Formula & Case & Method & Remark & Result \\
\hline
clean (-111)-oriented monoclinic HfO$_{2}$ surface & C atom (bonded to 3 H and Pt, and to Hf of the surface) of intact adsorbed Pt(MeCp)Me3, coverage 0.76 per nm² & r²SCAN+rVV10 & - & shortest bond length C-H 1.09 Å; longest bond length C-H 1.10 Å; bond length C-Pt 2.05 Å; bond length C-Hf (to the surface) 2.89 Å; height above the adsorbate-free surface's top heavy atom 1.5 Å \\
reaction Ni(CH3C(CH2)CH3)(tmeda)Cl* → Ni(tmeda)Cl* + CH3C(CH2)CH3* on Al-terminated NiAl(100) & tmeda: tetramethylethylenediamine & harmonic transition-state theory on r²SCAN+rVV10//rev-vdW-DF2 & the same calculation in rev-vdW-DF2 missed its lab check on barriers; no saddle, as the path falls straight to the products; a reactant or product has no intact minimum & log10 of the backward rate constant in s⁻¹ (300 °C, per site at unit coverages) -6.5 \\
gaseous Hf(OMe)4(NCMe) & name: (acetonitrile)tetramethoxohafnium & r²SCAN-D4//ωB97X-D3(BJ) & not checked against measurements; the ion may have a lower form & adiabatic electron affinity 0.51 eV \\
decomposition of adsorbed SiCl$_{4}$ to adsorbed SiCl$_{3}$ and adsorbed Cl on silicon-terminated tetragonal MoSi$_{2}$(112) with 8.1 preadsorbed chlorine atoms per square nanometer & 1.24 nm² cell & r²SCAN+rVV10//rev-vdW-DF2 & the same calculation in rev-vdW-DF2 missed its lab check on clean surfaces' barriers; the layer has a lower arrangement that the search missed; the saddle has no imaginary mode on a rigid slab; the surface itself rearranges; the layer rearranges into a higher form than its reference, and a lower one may exist; may include a further rebuilding of the surface; the saddle is mainly another motion than the bond's breaking & energy of the transition state relative to the gas-phase reactant 2.37 eV; energy of the transition state less that on the clean surface, both relative to the gas 1.85 eV \\
parallel-plate capacitor of wurtzite-type Al$_{0.67}$Sc$_{0.33}$N(0001) with both Nb(111) plates grounded & 8 cation planes thick, ordered alloy with zigzag chains of the rarer cation, bcc Nb strained to fit the film, abrupt single-domain model, at the interface that the polarization points toward & r²SCAN+rVV10 & not checked against measurements; the electrode is strained by up to 5.3% & areal density of contacts from the film's Sc to the electrode's Nb 15.7 per nm²; shortest length of contacts from the film's Sc to the electrode's Nb 2.80 Å; mean length of contacts from the film's Sc to the electrode's Nb 3.45 Å \\
bimolecular gas-phase exchange ZnH(C$_{2}$H$_{5}$) + SiH$_{4}$ → ZnH$_{2}$ + SiH$_{3}$CH$_{2}$CH$_{3}$ & - & transition-state theory with Eckart tunneling on ωB97M-V//ωB97X-D3(BJ) & not checked against measurements & log10 of the rate constant in cm³ molecule⁻¹ s⁻¹ (100 °C, high-pressure limit) -32.0; log10 of the rate constant in cm³ molecule⁻¹ s⁻¹ (200 °C, high-pressure limit) -28.0; log10 of the rate constant in cm³ molecule⁻¹ s⁻¹ (300 °C, high-pressure limit) -25.4; log10 of the rate constant in cm³ molecule⁻¹ s⁻¹ (400 °C, high-pressure limit) -23.5 \\
amorphous SiO2 with 4.1 OH per nm² & surface O atom (bonded to H and Si, and to Mg of the adsorbate; 0.4 Å below the adsorbate-free surface's top heavy atom; one of 2 alike) beside intact adsorbed MgCp2, coverage 0.69 per nm² & r²SCAN+rVV10 & one small patch, and a learned potential made the glass; the surface is metastable, as it has a lower form; partly dissociated, with a bond stretched by over 18% & bond length O-H 1.00 Å; bond length O-Si 1.64 Å; bond length O-Mg (to the adsorbate) 2.09 Å \\
initially bare TiN(100), after adding 8.4 Cl per nm² & one impact of a neutral 25 eV Ar atom, incident along the normal, on a line that passes 1.36 Å from Cl 2.2 Å above the top and 1.01 Å from N 0.3 Å below the top, slab at 0 K, at the moment of the greatest force on the projectile & RPBE on r²SCAN geometries & not checked against measurements; one trajectory, not a mean & potential energy (relative to the slab at rest and the projectile far away) 13.71 eV \\
substitutional Ti_Hf defect at the (010) 180° domain wall of Pca2_1 Hf$_{0.5}$Zr$_{0.5}$O$_{2}$ & with the tetragonal pattern kept and the polar layers in register, cations ordered in planes that alternate along c, charge 0, defect at (0, 0, 0) of the non-polar parent's cell, one defect per 53 Å² of wall & LDA on r²SCAN+rVV10 geometries & not checked against measurements & binding energy to the wall (positive if they attract) 0.142 eV; size of its energy difference between the two domains 0.001 eV \\
reaction GeH$_{2}$(GeH$_{3}$)-GeH$_{3}$ + OH⁻ (Ge-Ge cleavage, aqueous, Ge cluster model) & 2 further explicit waters, etchant at 1 mol/L, direct path with no adduct & r²SCAN-D4/SMD//B3LYP-D4 & this method missed its lab check; ωB97M-V's barriers for Ge and SiGe are far above those from measured etch rates & Gibbs energy barrier at 25 °C (largest rise from the reactants or any minimum reached first) 83.7 kJ/mol; log10 of the Eyring rate per bond in s⁻¹ (25 °C, 1 mol/L of etchant) -1.9 \\
p(2×2) asymmetric-dimer phase of bare Si(100) & band of the bend of CH bonded to two C and Hf (mixed with the skeletal bend at CH bonded to two C and Hf; the 6th highest in wavenumber of 6 such; 4 modes per cell) at the reacting site after the step HfCp(NMe2)3 → Hf(C5H5)(NMe2)2* + NMe2*, 1.2 nm² cell & rev-vdW-DF2 & not checked against measurements; the product may have lower forms & infrared intensity (per cell, field normal to the surface) 7.6 km/mol \\
bare Rh(111) & ordered monolayer of the alcohol C8H18O (R-OH → RO* + ½ H2, R = octyl), 4.02 molecules per nm², 1 per cell & r²SCAN+rVV10 on rev-vdW-DF2 geometries & this kind of calculation missed its lab check; such changes were mostly too negative & change in work function on coating -1.95 eV \\
the reaction CH4* → CH3* + H* on Ru/Si-terminated CsCl-type RuSi(110) precovered with 8.2 CH3 per nm² & 0.97 nm² cell & rev-vdW-DF2 & not checked against measurements; the surface itself rearranges; the layer rearranges into a higher form than its reference, and a lower one may exist & reaction energy (each species adsorbed separately) 1.55 eV \\
interstitial Cu atom in the vicinity of the a-Al$_{2}$O$_{3}$/a-InGa$_{3}$Zn$_{2}$O$_{8}$ interface & 1.0 Å into the amorphous InGa3Zn2O8 from interface 2, bonded to 4 O at charge +3, bonded to 2 O at charge +1 & HISS & one site in one model; shallow levels aren't counted; includes a wider rearrangement of the stack; the defect moves or rebonds away from this site & stable charge with the Fermi level at the VBM of amorphous InGa3Zn2O8 3 e; stable charge with the Fermi level at the CBM of amorphous InGa3Zn2O8 1 e \\
gas-phase dissociative electron attachment e⁻ + WCl4(OiPr)2 → WCl3(OiPr)2 + Cl⁻ & - & r²SCAN-D4//ωB97X-D3(BJ) & not checked against measurements & thermochemical threshold energy at 0 K -0.64 eV \\
amorphous gallium zinc oxide with an atomic Ga:Zn ratio of 1:5 & Zn atom (bonded to 4 O at 1.92 to 2.06 Å), defect-free, quenched sample 4 & r²SCAN & such values missed their lab check; a learned potential made the glass & quadrupole coupling C_Q of ⁶⁷Zn -13.4 MHz; field-gradient asymmetry η 0.34 \\